DFT results

With optB88-vdW//rev-vdW-DF2, we obtain for the dissociation of adsorbed H2O into adsorbed OH and H on Rh(211) at an EtCp precoverage of 1.7 nm⁻² (in-plane cell area 1.78 nm²) (remark: the same calculation in rev-vdW-DF2 missed its lab check on clean surfaces' barriers) a transition-state energy relative to the adsorbed reactant of 0.77 eV and a reverse E_a relative to isolated adsorbed products of 1.21 eV.
Calculations on the reaction Ru(cymene)(chd)* → Ru(chd)* + cymene* on Ru(10-15) precovered with 5.9 O per nm² (1.69 nm² cell, chd: 1,3-cyclohexadiene, cymene: p-cymene) with optB88-vdW//rev-vdW-DF2 (remark: the same calculation in rev-vdW-DF2 missed its lab check on clean surfaces' barriers; the layer rearranges into a higher form than its reference, and a lower one may exist; an adsorbate's ring lies on the surface, and has nearly left its metal; an adsorbed state may be short-lived; it may split as it lands; the barrier may be far too high, as the path may not begin at the reactant's lowest pose; the search may have missed a lower arrangement of the layer; the path may rise further; only an estimate, as no saddle converged) yield a transition-state energy relative to the adsorbed reactant of 0.57 eV.
Calculations on the reaction Ir(C2H4)2(acac)* → Ir(C2H4)2* + acac* on Ir(111) precovered with 2.5 acac per nm² (1.61 nm² cell, acac: acetylacetonate) with rev-vdW-DF2 (remark: this method missed its lab check on clean surfaces' barriers; the barrier may be far too high, as the path may not begin at the reactant's lowest pose) yield a transition-state energy relative to the adsorbed reactant of 1.45 eV and a saddle-point energy with respect to the gaseous reactant of 0.55 eV.
With r²SCAN+rVV10//rev-vdW-DF2, we obtain for the reaction MoH2(EtCp)2* → MoH2(EtCp)* + (EtCp)* on Mo(110) precovered with 9.1 H per nm² (in-plane cell area 1.75 nm²) (remark: the same calculation in rev-vdW-DF2 missed its lab check on clean surfaces' barriers; an adsorbate's ring lies on the surface, and has nearly left its metal; only an estimate, as no saddle converged) a transition-state energy relative to the adsorbed reactant of 0.56 eV.
Calculations on the elementary step SiH2I2* → SiHI2* + H* on tetragonal MoSi2(112) (Si termination) with N(CH3)2 pre-adsorbed at 4.0 per nm² (in-plane cell area 1.24 nm²) with r²SCAN+rVV10//rev-vdW-DF2 (remark: the same calculation in rev-vdW-DF2 missed its lab check on clean surfaces' barriers) yield a transition-state energy relative to the adsorbed reactant of 0.97 eV and a saddle-point energy with respect to the gaseous reactant of 0.54 eV.
With optB88-vdW//rev-vdW-DF2, we obtain for the surface reaction CHCN_ads → CH_ads + CN_ads on NiAl(100), Al termination (remark: the same calculation in rev-vdW-DF2 missed its lab check) a transition-state energy relative to the adsorbed reactant of 1.72 eV.
With r²SCAN+rVV10//rev-vdW-DF2, we obtain for AlH3(N(CH3)3)* → AlH2(N(CH3)3)* + H* on Al/Ru-terminated RuAl(110) (remark: the same calculation in rev-vdW-DF2 missed its lab check; it probably has a faster way to split; the slab's lower magnetic state isn't used) a transition-state energy relative to the adsorbed reactant of 0.07 eV and a saddle-point energy with respect to the gaseous reactant of -4.06 eV.
With RPBE//rev-vdW-DF2, we obtain for the reaction Al(iPr-amd)(C2H5)* → Al(C2H5)* + iPr-amd* on Al/Cu-terminated θ-CuAl2(101) (iPr-amd: N,N'-diisopropylacetamidinate) (remark: a much lower path may exist; DFT didn't follow the whole path) a transition-state energy relative to the adsorbed reactant of 1.34 eV.
With r²SCAN+rVV10//rev-vdW-DF2, we obtain for dissociation of adsorbed Al(CH3CH(CH2)CH3)2(Cp) into Al(CH3CH(CH2)CH3)(Cp) and CH3CH(CH2)CH3, both adsorbed, on Al-terminated Ni2Al3(10-11) (remark: the same calculation in rev-vdW-DF2 missed its lab check; an adsorbate's ring lies on the surface, and has nearly left its metal) a transition-state energy relative to the adsorbed reactant of 0.37 eV.
Calculations on decomposition of adsorbed CHCHCHCC to adsorbed C2H2 and adsorbed CHCC on Hf/N-terminated HfN(100) with RPBE//rev-vdW-DF2 yield a transition-state energy relative to the adsorbed reactant of 1.33 eV.
Calculations on Al(CH3)I(ads) → Al(CH3)(ads) + I(ads) on Al/Cu-terminated η2-CuAl(001) in the b < c < a axis setting with optB88-vdW//rev-vdW-DF2 (remark: the same calculation in rev-vdW-DF2 missed its lab check; the saddle has no imaginary mode on a rigid slab) yield a transition-state energy relative to the adsorbed reactant of 0.24 eV.